DFT results

Q: What does PET-OMAD-S (machine-learned potential) give for Nb3Se [Pm-3n]?
A: The polycrystalline longitudinal elastic wave velocity vl is 5.473 km/s, the S-wave velocity of the polycrystalline material is 3.007 km/s and the θD from elastic constants is 391.1 K.

Task: estimate the PBEsol result for Sc3Hf2TaCo6 [Cmmm].
Answer: polycrystalline longitudinal elastic wave velocity vl 4.778 km/s, S-wave velocity of the polycrystalline material 2.464 km/s and θD from elastic constants 334.5 K

Q: What does r2SCAN give for WRh3 [Pm-3m]?
A: The polycrystalline longitudinal elastic wave velocity vl is 6.082 km/s, the S-wave velocity of the polycrystalline material is 3.414 km/s and the θD from elastic constants is 468.4 K.

Q: What does PBEsol give for CrTa4NbC6 [P2/m]?
A: The polycrystalline longitudinal elastic wave velocity vl is 6.980 km/s, the S-wave velocity of the polycrystalline material is 4.154 km/s and the θD from elastic constants is 623.0 K.

Q: What does MACE-MPA-0 (machine-learned potential) give for D03 Fe3Ge?
A: The polycrystalline longitudinal elastic wave velocity vl is 5.813 km/s, the S-wave velocity of the polycrystalline material is 2.917 km/s and the θD from elastic constants is 425.7 K.

Q: What does PBEsol give for Ti2VAu [P4/mmm]?
A: The polycrystalline longitudinal elastic wave velocity vl is 4.951 km/s, the S-wave velocity of the polycrystalline material is 2.359 km/s and the θD from elastic constants is 317.4 K.

Task: estimate the GFN1-xTB (tight binding) result for Cu7Cd [Fm-3m].
Answer: polycrystalline longitudinal elastic wave velocity vl 3.308 km/s, S-wave velocity of the polycrystalline material 1.336 km/s and θD from elastic constants 184.7 K

Task: estimate the EAM (force field) result for TiCo5 [F-43m].
Answer: polycrystalline longitudinal elastic wave velocity vl 5.743 km/s, S-wave velocity of the polycrystalline material 2.904 km/s and θD from elastic constants 418.4 K

Q: What does SevenNet-l3i5+D3(BJ) (machine-learned potential) give for Cd4Ga6O12S [I-43m]?
A: The polycrystalline longitudinal elastic wave velocity vl is 5.120 km/s, the S-wave velocity of the polycrystalline material is 2.275 km/s and the θD from elastic constants is 300.9 K.

Q: What does PBEsol give for BaSb [C2/m]?
A: The polycrystalline longitudinal elastic wave velocity vl is 3.041 km/s, the S-wave velocity of the polycrystalline material is 1.661 km/s and the θD from elastic constants is 163.8 K.

Q: What does r2SCAN give for Sc5TiZn6 [Immm]?
A: The polycrystalline longitudinal elastic wave velocity vl is 5.347 km/s, the S-wave velocity of the polycrystalline material is 3.010 km/s and the θD from elastic constants is 380.7 K.

Q: What does MACE-MPA-0 (machine-learned potential) give for Mg6SnO8 [Fm-3m]?
A: The polycrystalline longitudinal elastic wave velocity vl is 7.687 km/s, the S-wave velocity of the polycrystalline material is 4.516 km/s and the θD from elastic constants is 672.9 K.

Task: estimate the SevenNet-0 (machine-learned potential) result for half-Heusler ScNiSb.
Answer: polycrystalline longitudinal elastic wave velocity vl 4.605 km/s, S-wave velocity of the polycrystalline material 2.190 km/s and θD from elastic constants 274.1 K

Q: What does MACE-MPA-0 (machine-learned potential) give for NbWMo2 [Fm-3m]?
A: The polycrystalline longitudinal elastic wave velocity vl is 6.365 km/s, the S-wave velocity of the polycrystalline material is 3.213 km/s and the θD from elastic constants is 422.2 K.

When Ni3Fe (phase not stated) is measured, the Debye temperature is 400 K (calorimetric, approximate value, specific heat).
Task: estimate the EAM (force field) result for L12 Ni3Fe [Pm-3m].
Answer: polycrystalline longitudinal elastic wave velocity vl 7.399 km/s, S-wave velocity of the polycrystalline material 4.118 km/s and θD from elastic constants 626.2 K

Task: estimate the PET-OMat-S (machine-learned potential) result for In6Al2O [Fm-3m] (in the Sc6Al2O lattice).
Answer: polycrystalline longitudinal elastic wave velocity vl 3.786 km/s, S-wave velocity of the polycrystalline material 0.754 km/s and θD from elastic constants 95.79 K

Task: estimate the PET-OMAD-S (machine-learned potential) result for spinel lithium molybdate.
Answer: polycrystalline longitudinal elastic wave velocity vl 5.972 km/s, S-wave velocity of the polycrystalline material 3.376 km/s and θD from elastic constants 509.6 K

Q: What does PET-OMat-S (machine-learned potential) give for Zr4Cu3Ni5Sn4 [P-43m]?
A: The polycrystalline longitudinal elastic wave velocity vl is 4.709 km/s, the S-wave velocity of the polycrystalline material is 2.235 km/s and the θD from elastic constants is 297.1 K.

Q: What does MACE-MPA-0 (machine-learned potential) give for LiHfIrGe [F-43m]?
A: The polycrystalline longitudinal elastic wave velocity vl is 4.903 km/s, the S-wave velocity of the polycrystalline material is 2.370 km/s and the θD from elastic constants is 320.5 K.

Q: What does EAM (force field) give for TiNi4Au [F-43m]?
A: The polycrystalline longitudinal elastic wave velocity vl is 4.742 km/s, the S-wave velocity of the polycrystalline material is 2.417 km/s and the θD from elastic constants is 342.8 K.

Q: What does SevenNet-0 (machine-learned potential) give for VMo3 [Fm-3m] (pressurized to 5 GPa)?
A: The polycrystalline longitudinal elastic wave velocity vl is 5.769 km/s, the S-wave velocity of the polycrystalline material is 1.577 km/s and the θD from elastic constants is 217.3 K.

Q: What does MACE-MPA-0 (machine-learned potential) give for cubic perovskite cesium tin chloride?
A: The polycrystalline longitudinal elastic wave velocity vl is 3.326 km/s, the S-wave velocity of the polycrystalline material is 1.829 km/s and the θD from elastic constants is 184.5 K.

In the lab, CoSi2 (Fm-3m) shows a Debye temperature of 510 K.
Q: What does SevenNet-0 (machine-learned potential) give for CaF2-type cobalt disilicide?
A: The polycrystalline longitudinal elastic wave velocity vl is 5.841 km/s, the S-wave velocity of the polycrystalline material is 1.597 km/s and the θD from elastic constants is 231.6 K.

Task: estimate the SevenNet-0 (machine-learned potential) result for full-Heusler FeCo2In.
Answer: polycrystalline longitudinal elastic wave velocity vl 5.314 km/s, S-wave velocity of the polycrystalline material 2.187 km/s and θD from elastic constants 311.2 K

Task: estimate the PBEsol result for Sr3SnS [Pm-3m].
Answer: polycrystalline longitudinal elastic wave velocity vl 4.130 km/s, S-wave velocity of the polycrystalline material 2.480 km/s and θD from elastic constants 250.4 K

Q: What does HSEsol give for Mg2GdLi [I4/mmm]?
A: The polycrystalline longitudinal elastic wave velocity vl is 3.663 km/s, the S-wave velocity of the polycrystalline material is 1.875 km/s and the θD from elastic constants is 215.8 K.

Task: estimate the PET-OMat-S (machine-learned potential) result for TiV4W [F-43m].
Answer: polycrystalline longitudinal elastic wave velocity vl 5.390 km/s, S-wave velocity of the polycrystalline material 2.353 km/s and θD from elastic constants 324.4 K

Q: What does PET-OMat-S (machine-learned potential) give for Mo3Fe [Pm-3n]?
A: The polycrystalline longitudinal elastic wave velocity vl is 5.771 km/s, the S-wave velocity of the polycrystalline material is 3.172 km/s and the θD from elastic constants is 430.6 K.

Q: What does HSE06 give for TaMo15 [Pm-3m]?
A: The polycrystalline longitudinal elastic wave velocity vl is 6.610 km/s, the S-wave velocity of the polycrystalline material is 3.600 km/s and the θD from elastic constants is 479.2 K.

Task: estimate the HSE06 result for Hf2ZrVN4 [Pmmm].
Answer: polycrystalline longitudinal elastic wave velocity vl 6.934 km/s, S-wave velocity of the polycrystalline material 4.113 km/s and θD from elastic constants 605.4 K

Q: What does PET-OMat-S (machine-learned potential) give for La3PbB [Pm-3m]?
A: The polycrystalline longitudinal elastic wave velocity vl is 3.474 km/s, the S-wave velocity of the polycrystalline material is 1.999 km/s and the θD from elastic constants is 211.2 K.

Q: What does EAM (force field) give for Ta3Pd [Pm-3n]?
A: The polycrystalline longitudinal elastic wave velocity vl is 4.064 km/s, the S-wave velocity of the polycrystalline material is 1.813 km/s and the θD from elastic constants is 230.9 K.